Measurements on BiTaO4 (phase not stated) find a density of 9.149 g/cm³ (from XRD lattice parameters). r2SCAN predicts that triclinic BiTaO₄ (bismuth tantalate) in P1̄ has a density of 9.22 g/cm³, an energy above competing phases of 9 meV/atom and a cohesive energy of 6.02 eV/atom. r2SCAN predicts that triclinic Co₆Ni₅ in P1̄ has a density of 9.20 g/cm³, an energy above competing phases of 31 meV/atom, a cohesive energy of 4.69 eV/atom and a states at Fermi level of 0.84 per eV per atom. r²SCAN+U predicts that monoclinic Ca₂CoSbO₆ in P2₁/c has a density of 5.12 g/cm³. r2SCAN predicts that rhombohedral CaAl₂O(BO₃)₂ in R3̄c has a density of 2.41 g/cm³, an energy above competing phases of 20 meV/atom and a cohesive energy of 6.53 eV/atom. r²SCAN+U+rVV10 gives CuV4O11 in Cm a density of 4.09 g/cm³ and an energy above competing phases of 31 meV/atom. HSE06 predicts that triclinic Pb₇Ni₈GaI₈O₄₈ in P1 has a density of 6.57 g/cm³ and an energy above competing phases of 33 meV/atom. Measurements on Ti2O3 (R-3c) find a density of 4486 kg/m³ (corundum, calculated density) and a cohesive energy of 6.641 eV per atom (heats of formation). r2SCAN gives tistarite (titanium(III) oxide) a density of 4.63 g/cm³, an energy above competing phases of -21 meV/atom, a cohesive energy of 6.74 eV/atom and a states at Fermi level of 0.21 per eV per atom. r2SCAN gives monoclinic Co₁₅SiB₁₆ in Cm a density of 7.36 g/cm³, an energy above competing phases of 68 meV/atom, a cohesive energy of 5.67 eV/atom and a states at Fermi level of 0.25 per eV per atom. r2SCAN gives orthorhombic HfIrZn in Pnma a density of 14.42 g/cm³, an energy above competing phases of 99 meV/atom, a cohesive energy of 5.73 eV/atom and a states at Fermi level of 0.33 per eV per atom. r2SCAN gives cubic CuAl₂S₄ in Fd3̄m a density of 3.36 g/cm³, an energy above competing phases of 47 meV/atom, a cohesive energy of 4.23 eV/atom and a states at Fermi level of 0.53 per eV per atom. r2SCAN gives tetragonal SrAu₅Hg in I4̄m2 a density of 14.47 g/cm³, a cohesive energy of 3.14 eV/atom and a states at Fermi level of 0.34 per eV per atom. r²SCAN+rVV10 predicts that K2NiF4-type Sr₂HfO₄ has a density of 6.57 g/cm³, an energy above competing phases of 29 meV/atom and a cohesive energy of 6.63 eV/atom.